the (001) Ti₂Sc₂N₃ surface in No. 12 (top layer Ti, then N) was studied in r2SCAN, where its directionally averaged tensile surface stress equals 1.1 N/m.
Within r2SCAN, the (102) Ga₂SrSi₂O₈ surface in No. 14 (top layer GaO₂, then Ga) is found to have a calculated surface gap of 3.93 eV.
Within r2SCAN, the (145̄0) GaSc₃O₆ surface in No. 148 (top layer O, then Sc₃O₅) is found to have a calculated surface gap of 3.14 eV.
Within r²SCAN+rVV10 with HSE06 band edges, iron on the indium site (Fe_In) in InP (at the defect's most favorable μ limit) is found to have a formation energy (charge +1, Fermi level at VBM) of 2.27 eV, a formation energy (charge 0, Fermi level at VBM) of 1.63 eV, a formation energy (charge -1, Fermi level at VBM) of 2.55 eV and a formation energy (charge -2, Fermi level at VBM) of 4.38 eV.